Computed values

According to PBE, In2NSe [R-3m, No. 166] has a D(E) averaged from about 0.2 eV below to about 0.2 eV above EF of 0.249 states/eV per atom and a mean Fermi speed of 9.353 10⁵ m/s.
According to GW (G0W0@PBEsol), SnGe2SiO8 [P2/m, No. 10] has a calculated Eg^dir of 3.775 eV.